First-principles data

Ti2Pt2AlSb (titanium platinum aluminum antimonide) (space group #122), at 600 K; r²SCAN; median mean free path of heat carriers: 76 nm; median heat-carrier speed: 2.5 km/s; median lifetime of heat-carrying phonons: 23 ps
CuCo2P2O8 (space group #2), at 300 K; r²SCAN+U; median mean free path of heat carriers: 56 nm; median heat-carrier speed: 3.0 km/s; median lifetime of heat-carrying phonons: 14 ps